Calculated properties

Crystal	Space group	Case	Method	Remark	Result	measured
Ga2NAs	P-4m2	-	PET-OMAD-S (machine-learned potential)	-	bulk modulus 104 GPa	-
Sc3AlN4	Pmmm	-	r²SCAN	doubtful: it includes the strain energy of another functional's geometry	energy relative to the I4/mmm order -18.20 meV/atom	-
Mo2Ru3Co	Cm	+2.4% uniaxial strain along [010]	PBE	-	volume 14.0 Å³/atom	-
MnGeO3	R3	lattice fixed to that of MnSnO3	PBE	doubtful	density of states within about 0.2 eV of the Fermi level 0.193 states/eV per atom	-
Al4P2AsSb	P-42m	-2.4% [110] uniaxial strain	PBE	-	energy relative to the unstrained cell 4.701 meV/atom; uniaxial stress, positive in tension -2.645 GPa	-
MgZn3Se4	Pm-3m	-	SevenNet-l3i5 (machine-learned potential)	-	shear modulus (Hill average) 31.75 GPa; Young's modulus (Hill average) 82.50 GPa; elastic constant C11 105.0 GPa; elastic constant C12 50.20 GPa; elastic constant C44 35.05 GPa; Poisson's ratio (Hill average) 0.299	-
SrMnSbF	P4/nmm	(001) in-plane biaxial strain of +0.75%	PBEsol	-	volume 20.9 Å³/atom	-
Co3PdNi3	R3	-	PBEsol	-	net moment 1.04 μB/atom	-
LiCdAsO4	I-4	-	PET-OMat-S (machine-learned potential)	without LO-TO splitting	top optical phonon 762 cm-1	-
CsBrF	I4/mmm	-	PBEsol	-	volume 29.9 Å³/atom	-
In4AlP5	Imm2	-0.8% biaxial strain in the (100) plane	PET-OMat-S (machine-learned potential)	-	energy relative to the unstrained cell 1.316 meV/atom; mean in-plane stress, positive in tension -1.049 GPa	-
CdZnHg2Te4	P-42m	+3% [001] uniaxial strain	LDA	-	lowest optical phonon at the zone centre (negative if imaginary) 22.16 cm⁻¹	-
SnSi3O8	Cmmm	-1.2% [100] uniaxial strain	PBEsol	without LO-TO splitting	top optical phonon 898 cm-1	-
Fe5Co2Ni3	P2/m	-1% [010] uniaxial strain	PBE	-	net moment 1.72 μB/atom	-
NaNO2	Imm2	applied [001]–[100] shear of +3%	GW (G₀W₀@PBE)	-	computed band gap 6.55 eV	unstrained NaNO2 (Imm2): optical gap = 3.14 eV (293 K)
Mg2Ni	P6222	under an applied pressure of 20 GPa	PBE	-	lattice constant a 4.860 Å; lattice constant c 12.35 Å; density 4.231 g/cm³; mean distance to the nearest neighbour 2.481 Å; shortest distance from Ni to another atom 2.430 Å	Mg2Ni (hexagonal, P6222) at ambient pressure: density = 3.43 g/cm³ (calculated from unit cell)
Sr2Ni2GeO7	P21	-	PBE+U	-	largest spin moment on one atom 2.070 μB	-
VHfTaSe6	P3m1	-	LDA	-	density of states within about 0.2 eV of the Fermi level 0.518 states/eV per atom; spin polarisation near the Fermi level 10.72 %; largest spin moment on one atom 0.876 μB	-
GeSiO4	C2	under an applied pressure of 3 GPa	LDA	-	mean electron mass 0.52 m_e	-
GeSi5C6	P3m1	-	GFN1-xTB (tight binding)	-	lowest optical phonon at the zone centre (negative if imaginary) 102.3 cm⁻¹	-
NaAuBr2	R-3m	at 1 GPa	r²SCAN	-	lattice constant a 4.212 Å; lattice constant c 19.09 Å; density 6.449 g/cm³; mean distance to the nearest neighbour 2.892 Å; shortest distance from Na to its first shell of neighbours 2.935 Å; longest distance from Na to its first shell of neighbours 2.935 Å	-
Cd4HgSSe4	R3m	under an applied pressure of 6 GPa	Stillinger-Weber (force field)	-	volume 24.7 Å³/atom	-
W3SnSe6Te2	P-6m2	-	rev-vdW-DF2	-	density of states within about 0.4 eV of the Fermi level 0.253 states/eV per atom	-
YScGaN3	Imm2	-	WC	doubtful: it includes the strain energy of another functional's geometry	energy of formation -1.51 eV/atom	-
K3RbSeTe4	Imm2	-	MACE-MPA-0 (machine-learned potential)	-	energy of formation -0.58 eV/atom	-
Sc2AlN3	Immm	(001) in-plane biaxial strain of -1.5%	r2SCAN+rVV10	-	mean electron mass 0.33 m_e	-
β1-Cu3Al	-	-	PBE	-	energy of formation -0.17 eV/atom	Cu3Al (phase not stated): formation enthalpy = -16.8 kcal/mol (298 K)
InAl	Cmmm	-	PET-OMAD-S (machine-learned potential)	-	energy of formation 0.20 eV/atom	-
SrLa3Co4P4	P4mm	-	PBE	-	lattice constant a 3.846 Å; lattice constant c 17.32 Å	-
InSbS3	R3m	-	HSE06@PBE	-	computed band gap 1.09 eV	-
AgCu3Co2Sb2	R3m	-	PBEsol	-	density of states within about 0.2 eV of the Fermi level 0.738 states/eV per atom; spin polarisation near the Fermi level -9.11 %; largest spin moment on one atom 0.203 μB	-
Ta3NbS8	Pmm2	+1% biaxial strain in the (010) plane, other dimensions held	PBE+D3(BJ)	-	energy relative to the unstrained cell 2.559 meV/atom; mean in-plane stress, positive in tension 2.535 GPa	-